Computed values

Pb_Ga in zinc-blende GaAs (each chemical potential set to the energy per atom of the pure element) was studied in r2SCAN with HSE06 band edges (remark: not checked against measurements), where its formation energy with Fermi level in mid gap equals 1.69 eV and its most stable charge with Fermi level in mid gap equals 1 e. A C atom (in C5H5; bonded to H and 2 C, and to W of the surface; C-C 1.47 to 1.49 Å, C-surface W 2.14 Å; one of 2 alike) of the adsorbed product of the step RuCp2 → Ru(C5H5)* + C5H5* on W(110) (clean surface) (surface coverage 0.88 nm⁻²) was studied in r2SCAN+rVV10 (remark: the product may have lower forms), where its bond length C-H equals 1.08 Å and its height above the adsorbate-free surface's top heavy atom equals 2.2 Å. gaseous [Li(OEt)]2 was studied in PBE0-D3(BJ), where its shortest Li-O distance (centre to ligand) equals 1.768 Å, its longest Li-O distance (centre to ligand) equals 1.778 Å, its intrinsic atomic orbital charge on the central Li equals 0.88 e, its Bader charge on the central Li equals 0.90 e and its distance between the two central atoms equals 2.239 Å. Within r2SCAN+rVV10, the etch step (*O)3Si(CH3) + H2O(g) → (*O)3Si(OH) + CH4(g) (H2O replacing CH3) on amorphous SiO2 with a surface Si-CH3 density of 4.1 nm⁻² (four-coordinate Si site, Si-O = 1.62/1.64/1.67 Å and Si-C = 1.85 Å in the initial state, 1.85 Å bond dissociates, 1.45 nm² periodic cell) (remark: one patch of a glass that a learned potential made; one site of one small amorphous model) is found to have a Si-O distance at the transition state (a bond that the reaction forms) of 1.87 Å, a C-H distance at the transition state (a bond that the reaction forms) of 1.36 Å, a O-H distance at the transition state (a bond that the reaction breaks) of 1.23 Å, a Si-C distance at the transition state (a bond that the reaction breaks) of 2.22 Å and a lower bound on the transition state's imaginary frequency of 1127 cm-1. Within r2SCAN-D4//ωB97X-D3(BJ), the gas-phase dissociative ionization e⁻ + ZnMe2(SMe2) → ZnMe2 + Me2S⁺ + 2 e⁻ (remark: not checked against measurements) is found to have a thermochemical threshold energy at 0 K of 8.64 eV. the reaction Cu(dmap)2(g) + 2 Al(CH3CH(CH2)CH3)3(g) → CuAl2(s) + Hdmap(g) + CH3N(CH3)CH2C(CH3)O(g) + 6 CH3C(CH2)CH3(g) + 3 H2(g) (Hdmap: 1-dimethylamino-2-propanol, dmap: 1-dimethylamino-2-propoxide) was studied in optB88-vdW//rev-vdW-DF2 (remark: this method missed its lab check, putting depositions too far uphill), where its electronic reaction energy equals 3.48 eV, its reaction free energy with each gas at 1 bar (200 °C) equals -3.40 eV, its reaction free energy with each gas at 1 bar (300 °C) equals -4.64 eV and its reaction free energy with each gas at 1 bar (400 °C) equals -5.88 eV. the reaction CO* → C* + O* on Al/Ni-terminated NiAl(110) precovered with 8.5 CO per nm² (0.94 nm² cell) was studied in rev-vdW-DF2 (remark: the barrier may be too high, as the path starts above the reactants' lowest state; the saddle has no imaginary mode on a rigid slab; the surface itself rearranges; the saddle is mainly another motion than the bond's breaking), where its C-O distance in the transition state (breaking bond) equals 1.47 Å, its net Bader charge on the adsorbate in the transition state equals -1.90 e and its zero-point correction to the forward barrier equals -0.04 eV. Within harmonic transition-state theory on rev-vdW-DF2, the reaction SiOC(CH3)(CHC(CH3)(O))* → acac* + Si* on Si-terminated IrSi(011) (axes b < a < c) (acac: acetylacetonate) (remark: this method missed its lab check on barriers) is found to have a log10 of the forward rate constant in s⁻¹ (200 °C) of 4.1, a log10 of the forward rate constant in s⁻¹ (300 °C) of 6.0, a log10 of the forward rate constant in s⁻¹ (400 °C) of 7.4 and a log10 of the backward rate constant in s⁻¹ (300 °C, per site at unit coverages) of 7.8. Within rev-vdW-DF2, the splitting of adsorbed N(CH3)2 into adsorbed CH3NCH2 and one hydrogen adatom on the silicon-terminated (210) face of TiSi (axis lengths b < c < a) is found to have a C-H distance in the transition state (breaking bond) of 1.74 Å, a magnitude of the transition state's imaginary frequency (rigid slab) of 936 cm-1, a net Bader charge on the adsorbate in the transition state of -1.01 e and a zero-point correction to the forward barrier of -0.17 eV. An In atom (with a share of the trapped electrons; neighbours O at 2.06, 2.10, 2.20 and 2.35 Å; nearest metal Ga at 2.63 Å; 2.16 Å from the defect) at an O vacancy (charge 0; the missing O was bonded to 1 In and 2 Ga; nearest metals Ga at 1.9 Å, In at 2.2 Å, Ga at 3.0 Å, In at 3.0 Å and Zn at 3.5 Å) in InGaZnO4 in the amorphous phase was studied in DFT-r2SCAN (remark: such values missed their lab check, which had only other elements; a learned potential made the glass; includes a lasting rearrangement of the glass), where its quadrupole coupling C_Q of ¹¹⁵In equals 324 MHz and its field-gradient asymmetry η equals 0.30. The reaction C4H12NSi* + H2O → C4H13NOSi + H* at a full inhibitor layer of bis(dimethylamino)dimethylsilane (bound by SiMe2(NMe2)2 + H* → SiC4H12N* + C2H7N; 2.0 per nm²) on amorphous TiO2 with 4.1 OH per nm² (1.46 nm² cell, gas at 10 Pa) was studied in transition-state theory on rev-vdW-DF2//r2SCAN+rVV10 (remark: r2SCAN+rVV10 missed its lab check on layers' densities and losses; one patch of a glass that a learned potential made; with estimated vibrations), where its log10 of the rate constant of the reaction from the adsorbed state in s⁻¹ (250 °C) equals 1.4. perovskite SrTiO3 with 4 Ba for Sr in 8 formula units (one quasi-random cell, (001) film at -1% biaxial strain, space group P42mc, pseudocubic axes a ≤ b, single domain at 0 K and fixed strain) was studied in DFT-PBEsol (remark: the same calculation in r2SCAN+rVV10 missed its lab check; for one orientation of the dopants; the cell is polar, so this may be a frozen ferroelectric's response; omits the quantum motion that keeps real SrTiO3 non-polar), where its mean static permittivity equals 345, its static permittivity normal to the film equals 40.5, its static permittivity along a equals 498, its static permittivity along b equals 498 and its static permittivity along c equals 40.5. Within r2SCAN+rVV10, wurtzite Al0.75Sc0.25N co-doped with Mg (4.17% of cation sites) and Hf (4.17% of cation sites) (fully relaxed Al32Sc12Hf2Mg2N48 supercell, one special quasi-random structure) is found to have an effective coordination number of Mg of 4.0, a mean bond length of Mg of 2.065 Å, an effective coordination number of N of 3.8 and a mean bond length of N of 1.943 Å. Pt substituting for Al at an intrinsic stacking fault (ISF) on (111) in Al [Fm-3m, no. 225] (bulk site taken as the zero of energy) was studied in RPBE on rescaled r2SCAN geometries (VASP) (remark: not checked against measurements), where its site energy (1.2 Å from the fault's middle, in hexagonal stacking) equals 0.054 eV, its site energy (3.5 Å from the fault's middle, in cubic stacking) equals 0.089 eV and its site energy (5.8 Å from the fault's middle, in cubic stacking) equals -0.064 eV. Within RPBE, CrB-type CaSi [Cmcm, no. 63] (remark: not checked against measurements) is found to have a product ρλ of resistivity and mean free path (constant mean free path, along a) of 27.5 ×10⁻¹⁶ Ω m², a product ρλ of resistivity and mean free path (constant mean free path, along b) of 46.2 ×10⁻¹⁶ Ω m², a product ρλ of resistivity and mean free path (constant mean free path, along c) of 19.2 ×10⁻¹⁶ Ω m² and a product ρλ of resistivity and mean free path (constant mean free path, averaged over directions) of 27.2 ×10⁻¹⁶ Ω m². a wurtzite AlN(0001) slab between two VN(001) contacts held at equal potential (thickness: 8 cation planes, electrodes: VN (B1) strained to the film, model: abrupt single-domain, plane numbering: along P) was studied in r2SCAN+rVV10 (remark: not checked against measurements; the electrode is strained by up to 7.3%; an electrode reconstructed), where its mean cation Bader charge in cation plane 1 equals 2.39 e, its mean cation Bader charge in cation plane 2 equals 2.40 e, its mean cation Bader charge in cation plane 3 equals 2.40 e, its mean cation Bader charge in cation plane 4 equals 2.40 e, its mean cation Bader charge in cation plane 5 equals 2.40 e and its mean cation Bader charge in cation plane 6 equals 2.40 e. Within CCSD(T)//ωB97X-D3(BJ), the NiCl(PH3) + Cl⁺ + 2e⁻ channel in the electron ionization of gas-phase NiCl2(PH3) (remark: not checked against measurements) is found to have a thermochemical threshold energy at 0 K of 15.66 eV. Within transition-state theory on rev-vdW-DF2//r2SCAN+rVV10, the reaction SiH2(NEt2)2 → C8H21N2Si* + H* (by C-H scission; SiH2(NEt2)2 = bis(diethylamino)silane) at a full inhibitor layer of aniline (bound by aniline → C6H6N* + ½ H2; 2.6 per nm²) on bare Mo(110) slab (1.54 nm² supercell, gas pressure 10 Pa) (remark: not checked against measurements; with estimated vibrations) is found to have a log10 of the rate constant of the reaction from the adsorbed state in s⁻¹ (250 °C) of -12.6. The reaction Si-CH3 + H2S → Si-SH + CH4 of one molecule with one Si-CH3 bond in a-SiCN:H with 39 at.% H (modeled as Si36N22C28H54) (attack on one representative Si center with 1 H, 2 N and 1 C neighbors, breaking its 1.85 Å bond to C with 3 H and 1 Si neighbors at 110°, 111° and 111° to that bond) was studied in r2SCAN on r2SCAN+rVV10 geometries (remark: barely checked against measurements; the glass is a bond-switching model; probably about 0.2 eV too low, to judge by coupled cluster on molecules), where its transition-state energy (relative to the free gas and the empty glass) equals 2.37 eV and its activation barrier (from the molecule's lowest state beside the bond) equals 2.56 eV. Within rev-vdW-DF2, an adlayer of atomic Ti on N/Ti-terminated TiN(100) (1.07 nm² cell) (remark: lies above a mixture of thinner and denser layers in rev-vdW-DF2; the program warned about an electronic state) is found to have a work function (7.5 per nm²) of 3.64 eV, a mean Bader charge per adsorbate (7.5 per nm²) of 0.35 e, a work function (13.0 per nm²) of 4.04 eV and a mean Bader charge per adsorbate (13.0 per nm²) of 0.30 e. The Zn_Si–C_Si complex in c-Si (charge 0, spin 1, about C3v symmetry, nucleus: Si with 4 Si at 2.35 to 2.37 Å, 2.35 Å from the atom with the most spin, mean of 3 alike) was studied in r2SCAN on HSE06 geometries (remark: the isotropic part lacks core polarization), where its isotropic ²⁹Si hyperfine coupling a equals 2.65 MHz and its axial ²⁹Si hyperfine coupling b (A∥ = a + 2b) equals -0.58 MHz. Within DFT-r2SCAN, the C_N–B_Si complex in beta-Si3N4 (charge +2, C1 symmetry, local vibrational mode: the 3rd highest of 3) (remark: may lie within the host's longitudinal optical band) is found to have a share of the mode's kinetic energy (on the defect's B) of 0.20, a share of the mode's kinetic energy (on a nearby N, the higher in share of 2 such) of 0.16, a share of the mode's kinetic energy (on a nearby N, the lower in share of 2 such) of 0.09, a share of the mode's kinetic energy (on an N 1.48 Å from the defect's B) of 0.08, a share of the mode's kinetic energy (on a nearby Si) of 0.05 and a share of the mode's kinetic energy (on an N 1.47 Å from the defect's B) of 0.04. The reaction HCl(g) → HCl(surface, split or whole) on originally adsorbate-free amorphous Al2O3 following an uptake of 2.7 HCl per nm² (surface area of 1.11 nm² per cell) was studied in RPA@PBEsol//r2SCAN+rVV10 (remark: not checked against measurements; a rebuilt layer, which a real surface needn't reach; one patch of a glass that a learned potential made), where its mean reaction energy (from zero up to this coverage) equals -1.83 eV. Cl_Si in WSi2 [I4/mmm, no. 139] was studied in PBEsol + defect scattering theory (remark: not checked against measurements; only the initial slope, as a whole at.% may add far less), where its residual resistivity in the dilute limit (averaged over directions) equals 174 μΩ cm per at.%. the gas-phase ligand exchange Ru(CH3)Cp(CO)2 + AlH3 → RuH(CH3)(CO)2 + AlH2Cp was studied in r2SCAN-D4//ωB97X-D3(BJ) (remark: not checked against measurements), where its reaction enthalpy at 298 K equals 130.6 kJ/mol. the gas-phase ion-pair formation e⁻ + TaCl5(NMe3) → TaCl4(NMe3)⁺ + Cl⁻ + e⁻ was studied in PBE0-D3(BJ)//ωB97X-D3(BJ) (remark: not checked against measurements), where its thermochemical threshold energy at 0 K equals 6.46 eV. Within B2GP-PLYP-D3(BJ)//ωB97X-D3(BJ), the gas-phase ion-pair formation e⁻ + SiH2Et2 → SiHEt2⁺ + H⁻ + e⁻ (remark: not checked against measurements) is found to have a thermochemical threshold energy at 0 K of 9.87 eV. the gas-phase reaction SiH3N(C(CH3)(NCH(CH3)2))(CH(CH3)2) → CH3CH(CH3)NC(CH3)NC(CH3)CH3 + SiH4 was studied in transition-state theory on ωB97M(2)//PBE0-D3(BJ) with Lindemann falloff (remark: the same calculation in ωB97M-V missed its lab check on main-group rates), where its log10 of the rate constant in s⁻¹ (300 °C, in 100 Pa of N2) equals -8.6. Within DFT-r2SCAN, interstitial F at the threading mixed (a+c) dislocation in GaN [P63mc, no. 186] (1/3⟨11-23⟩(1-100) slip system, dislocation line along [0001], lowest-energy core configuration found, 1 defect per 10.4 Å of dislocation length) (remark: not checked against measurements) is found to have a transition level above the bulk valence band (+2/0, at the core) of 0.89 eV, a transition level above the bulk valence band (0/-1, at the core) of 1.29 eV, a transition level above the bulk valence band (+3/+2, in the bulk) of 0.02 eV and a transition level above the bulk valence band (+2/-1, in the bulk) of 0.34 eV. Within r2SCAN+rVV10, the short-circuited V/BaTiO3/V heterostructure (tetragonal P4mm film, all layers (001)-oriented) (16 cation planes thick, ending in TiO2 below and BaO above, bcc V strained to fit the film, abrupt single-domain model, polarized away from the top interface, planes counted from the interface that the polarization points away from) (remark: not checked against measurements; the electrode is strained by up to 5.9%) is found to have a density of states at the Fermi level in cation plane 13 of 0.0032 per eV per cation, a density of states at the Fermi level in cation plane 14 of 0.23 per eV per cation, a density of states at the Fermi level in cation plane 15 of 0.0080 per eV per cation and a density of states at the Fermi level in cation plane 16 of 0.83 per eV per cation. Within DFT-r2SCAN, an O atom (bonded to 4 In; 3.89 Å from the defect) at an O vacancy holding one H (charge +1; as H on metal; the missing O was bonded to 3 In and 1 Ga; nearest metals In at 2.0 Å, Ga at 2.0 Å, In at 2.7 Å, In at 3.3 Å and Ga at 3.6 Å) in amorphous mixed oxide of indium, gallium and zinc in the atomic proportions 2:1:1 (remark: not checked against measurements; a learned potential made the glass; without the cell's charged background, about 0.2 eV higher per unit of positive charge; with the core hole its sign may differ) is found to have an initial-state O 1s binding-energy shift (relative to its element's mean in the defect-free film) of 0.04 eV and an initial-state O 1s binding-energy shift (relative to the same atom without the defect) of 0.06 eV. Within RPBE at r2SCAN's lattice, H_i in C-type Sc2O3 (charge +1, C1 symmetry, local vibrational mode: the 3rd highest of 3, a bend or wag of H across its bond to O) is found to have a harmonic wavenumber of 880 cm-1.